We ran HSE06 on Cl2 Mn2 O1 in No. 70 and found that its computed band gap is 3.63 eV.